Computed values

BaCaMo₄O₈ (Amm2, #38) was studied in DFT-HSE06, where its density of states within about 0.4 eV of the Fermi level equals 0.186 states/eV per atom.
Within PET-OMat-S+D3(BJ) (machine-learned potential), Sc₂GaAl₃P₆ (P31m, #157) is found to have a bulk modulus of 78 GPa.
Within PBEsol+D3(BJ), Ag2HgGeTe4 (I-42m) (remark: doubtful: it includes the strain energy of another functional's geometry) is found to have an energy of formation of 0.06 eV per atom.
Within DFT-HSE06, Al₂WMo (P4mm, #99) is found to have an energy of formation of -0.19 eV per atom.
YNiZn₄ (P-6m2, #187) was studied in DFT-r2SCAN, where its resistivity at 300 K equals 26.7 μΩ cm.
Within DFT-PBEsol, SnO₂ (I-4, #82) is found to have an energy of formation of -1.31 eV per atom. As measured, SnO2 (rutile, P42/mnm) has a formation enthalpy of -138.8 kcal/mol.
K₆OTe₂ (P-3m1, #164) was studied in DFT-r2SCAN, where its energy of formation equals -1.23 eV per atom.
Within DFT (LDA), Hf2ZrTaN4 (Pmm2) (remark: doubtful: it includes the strain energy of another functional's geometry) is found to have an energy of formation of -1.94 eV per atom.
Within DFT-r2SCAN, SrPtGe3 (I4mm) is found to have a density of states within about 0.2 eV of the Fermi level of 0.316 states/eV per atom.
Within DFT-HSE06, VMo₆ (R-3m, #166) is found to have an energy of formation of -0.08 eV per atom.
Within DFT-PBEsol, CsPSO₂ (Immm, #71) is found to have a mean electronic relative permittivity of 2.634 and a long-wavelength refractive index (mean over directions) of 1.623.
Within DFT-PBEsol, ScPd₂AgGa₂ (P-3m1, #164) is found to have a bulk modulus of 127 GPa.
Within DFT-HSE06, LaCo₂B₂ (I4/mmm, #139) ((001) in-plane biaxial strain of -1%) (remark: without LO-TO splitting) is found to have a top optical phonon of 630 cm⁻¹.
Within SevenNet-0 (machine-learned potential), Ba₅Sb₂OTe (P4/mmm, #123) is found to have a lowest optical phonon at the zone centre (negative if imaginary) of -105.9 cm⁻¹.
La₂Ag₄ZnIn₃ (Amm2, #38) was studied in DFT-r2SCAN, where its transverse speed of sound in a polycrystal equals 1.459 km/s and its elastic Debye temperature equals 170.9 K.
Within DFT-PBEsol, YTiPtPd (F-43m, #216) (using the YScPtPd cell parameters) is found to have a density of states within about 0.2 eV of the Fermi level of 1.207 states/eV per atom and a mean Fermi velocity of 3.058 10⁵ m/s.
SrRhGa (P4/nmm, #129) ((001) in-plane biaxial strain of -1.5%) was studied in r²SCAN+SOC, where its density of states within about 0.2 eV of the Fermi level equals 0.285 states/eV per atom, its energy relative to the unstrained cell equals 4.451 meV/atom and its mean in-plane stress, positive in tension equals -1.867 GPa.
Ag₂CuSbS₄ (I-4, #82) was studied in DFT-r2SCAN, where its energy of formation equals -0.24 eV per atom.
Within DFT-r2SCAN, Ca₃AlGa₂Si₂NbO₁₄ (C2, #5) (under uniaxial strain of +0.5% in the [100] direction) is found to have a volume of 12.2 Å³ per atom.
Li3TaSe2Te2 (Cmm2) was studied in DD-r²SCANH, where its computed smallest direct gap equals 4.113 eV.
CaTaIr₂Al (I-4m2, #119) (using the CaZrIr₂Al cell parameters) was studied in DFT-HSE06, where its density of states within about 0.2 eV of the Fermi level equals 0.490 states/eV per atom.
VTa3Nb2C3 (P3m1) was studied in DFT-r2SCAN, where its density equals 11.19 g/cm³, its mean distance to the nearest neighbour equals 2.159 Å, its lattice constant a equals 3.089 Å, its lattice constant c equals 14.64 Å and its mean distance from the V site to its 3 nearest neighbours equals 2.080 Å.
BeAl₂Te₃Se (P1, #1) (ε = +3% along [100], all other strain components zero) was studied in DFT-PBEsol (remark: without LO-TO splitting), where its top optical phonon equals 454 cm⁻¹.
Within DFT-PBEsol, TaNbCo3Cu (R3m) (+1.5% biaxial strain in the (0001) plane) (remark: without LO-TO splitting) is found to have a top optical phonon of 389 cm⁻¹.